ZrNiP$_{2}$ (space group Pnma, orthorhombic)
functional: r²SCAN
absorption of a small sphere in water (400 to 700 nm): 13 μm²/μm³
absorption of a small sphere in water (700 to 1350 nm): 5.6 μm²/μm³

AgAu$_{5}$Sb$_{6}$ (space group C2/m, monoclinic)
functional: r²SCAN
elastic constant (C44): 44.9 GPa
elastic constant (C55): 41.6 GPa
elastic constant (C66): 27.0 GPa
elastic constant (C15): -21.9 GPa
elastic constant (C25): 27.7 GPa
elastic constant (C35): 2.9 GPa

RbGdAgTe$_{3}$ (space group Cmcm, orthorhombic)
functional: r2SCAN+rVV10
resistivity times mean free path along worst axis: 245 ×10⁻¹⁶ Ω m²
spin polarisation of current: 23 %

CaPb$_{2}$PuO$_{6}$ (space group P2$_{1}$/c, monoclinic)
functional: r²SCAN
effective density of valence states at 300 K: 1.8e+20 per cm³
distance to the next valence band of its spin: 0.07 eV
distance to the valence top of the other spin: 0.65 eV

half-Heusler ZrIrAs
functional: r²SCAN
bulk over shear modulus: 2.51
longitudinal sound speed: 5.01 km/s
transverse sound speed: 2.56 km/s
mean sound speed: 2.86 km/s
Debye temperature: 319 K
minimum lattice thermal conductivity: 0.79 W/(m K)

ordered V$_{2}$Ge$_{0.5}$Si$_{0.5}$N (space group P$\bar{6}$m2, hexagonal)
functional: r²SCAN
mean Bader basin volume (V): 9.1 Å³
mean Bader basin volume (Ge): 18.6 Å³
mean Bader basin volume (Si): 17.8 Å³
mean Bader basin volume (N): 9.9 Å³

Ta3Mn8Ga (space group P3m1)
functional: r²SCAN
plasma frequency: 1.14 eV
rms Fermi velocity: 1.17 ×10⁵ m/s
resistivity times mean free path: 48.3 ×10⁻¹⁶ Ω m²
lowest plasma frequency: 1.09 eV
highest plasma frequency: 1.24 eV
resistivity times mean free path along best axis: 41.7 ×10⁻¹⁶ Ω m²

C$_{18}$H$_{20}$O (space group P$\bar{1}$, triclinic)
functional: r2SCAN+rVV10 shifted to the HSE06 gap
refractive index at 589 nm (at 21° from a): 1.73
refractive index at 589 nm (at 33° from c): 1.85
refractive index at 589 nm (at 27° from b): 1.89

Ba$_{12}$Au$_{6}$Bi (space group Im$\bar{3}$, cubic)
functional: r²SCAN
field gradient Vzz (Ba): 3.88 ×10²¹ V/m²
field gradient's asymmetry (Ba): 0.48
quadrupole coupling size (Ba): 22.1 MHz
highest NQR line (Ba): 11.5 MHz
field gradient Vzz (Bi): 0.00 ×10²¹ V/m²

Fe$_{5}$Rh$_{2}$Pd$_{2}$ (space group C2/m, monoclinic)
functional: r²SCAN
site moments (Rh): 0.98 μB
site moments (Pd): 0.39 μB

RbKNpO4 (space group I4mm)
functional: r²SCAN
volume: 18.1 Å³/atom

Gd5O4(TeO3)2I3 (space group C2/m)
functional: r²SCAN
sizes of spin moments (with spin-orbit coupling, Gd): 6.82 μB

LiBa$_{2}$Ag$_{4}$Al$_{5}$ (space group Amm2, orthorhombic)
functional: r²SCAN
reflectance (450 nm): 56 %
reflectance (550 nm): 59 %
reflectance (633 nm): 59 %
reflectance (650 nm): 58 %

ScZrAu$_{4}$ (space group P4/mmm, tetragonal)
functional: r²SCAN
volume: 18.5 Å³/atom

Cu$_{2}$HgI$_{4}$ (copper(I) tetraiodomercurate(II)) (space group P$\bar{4}$2m, tetragonal)
functional: r2SCAN+rVV10
mean electron effective mass: 0.26 m_e

Sr$_{4}$SnAt$_{4}$ (space group C2/m, monoclinic)
functional: r2SCAN+rVV10
energy above hull: 0.0 meV/atom
density: 5.48 g/cm³
formation energy with spin-orbit coupling: -1.287 eV/atom

Sm$_{4}$O$_{4}$Se$_{3}$ (space group Amm2, orthorhombic)
functional: r²SCAN
bulk over shear modulus: 2.60
longitudinal sound speed: 4.44 km/s
transverse sound speed: 2.24 km/s
mean sound speed: 2.51 km/s
Debye temperature: 279 K
minimum lattice thermal conductivity: 0.69 W/(m K)

Co2TiIn (space group P4/mmm)
functional: r²SCAN
bulk modulus: 138 GPa

Os$_{2}$OF$_{8}$ (space group C2/m, monoclinic)
functional: r2SCAN+rVV10 shifted to the HSE06 gap
refractive index at 589 nm (at 23° from a): 1.72
refractive index at 589 nm (along b): 1.80
refractive index at 589 nm (at 23° from c): 2.71

C13H17NO3 (space group P-1)
functional: r2SCAN+rVV10
hole mass (at 19° from [110]): 5.2 m_e
hole mass (at 11° from [1−10]): 10 m_e

Hf$_{6}$MnGe$_{2}$ (space group P$\bar{6}$2m, hexagonal)
functional: r²SCAN
site moments (Mn): 2.52 μB

ZrNiZn$_{5}$ (space group P4/mmm, tetragonal)
functional: r²SCAN
electrons per atom (filled shells, Zr 4d): 4.0
band centre from the Fermi level (filled shells, Zr 4d): -1.77 eV
electrons per atom (filled shells, Ni 3d): 9.1
band centre from the Fermi level (filled shells, Ni 3d): -1.78 eV
electrons per atom (filled shells, Zn 3d): 10
band centre from the Fermi level (filled shells, Zn 3d): -7.12 eV

Ag$_{2}$MnCl$_{6}$ (space group R$\bar{3}$, rhombohedral)
functional: r2SCAN+U+rVV10
other spins edge below the valence band top: 0.01 eV
other spins edge above the conduction band bottom: 1.94 eV

Sc$_{3}$Zn$_{8}$ (space group Immm, orthorhombic)
functional: r²SCAN
mean Bader charge (Sc): 1.51 e
mean Bader charge (Zn): -0.57 e

C$_{10}$H$_{14}$Cl$_{2}$MnN$_{2}$O$_{2}$ (space group P$\bar{1}$, triclinic)
functional: r2SCAN+rVV10
electrons per atom (filled shells, N 2p): 3.2
band centre from the valence band top (filled shells, N 2p): -4.97 eV
electrons per atom (filled shells, H 1s): 0.6
band centre from the valence band top (filled shells, H 1s): -7.16 eV
electrons per atom (filled shells, Mn 3d): 5.2
band centre from the valence band top (filled shells, Mn 3d): -2.03 eV

SrCdOSe (space group P6$_{3}$mc, hexagonal)
functional: r²SCAN
distance to the next valence band: 0.00 eV

La$_{6}$MgGe$_{2}$S$_{14}$ (space group P3, trigonal)
functional: r²SCAN
distance to the next valence band: 0.05 eV

In8As7P (space group F-43m)
functional: r2SCAN+rVV10
gap slope with pressure: 89.0 meV/GPa
calculated gap slope with log volume: -5.47 eV
hydrostatic bulk modulus: 61.4 GPa

Hf$_{3}$CoNi$_{2}$Al$_{3}$ (space group P$\bar{6}$2m, hexagonal)
functional: r²SCAN
elastic constant (C11): 246 GPa
elastic constant (C12): 88.8 GPa
elastic constant (C13): 144 GPa
elastic constant (C33): 184 GPa
elastic constant (C44): 112 GPa

Cs$_{5}$Tc$_{2}$N$_{6}$ (space group C2/c, monoclinic)
functional: r2SCAN+rVV10
electron mass (along a): 33 m_e

Cd$_{2}$Ga$_{3}$CrO$_{8}$ (space group R$\bar{3}$m, rhombohedral)
functional: r2SCAN+U
hole mass (in the ab plane): 15 m_e

Ca$_{3}$RhZn$_{8}$ (space group R3m, rhombohedral)
functional: r²SCAN
absorption of a small sphere in water (400 to 700 nm): 18 μm²/μm³
absorption of a small sphere in water (700 to 1350 nm): 4.3 μm²/μm³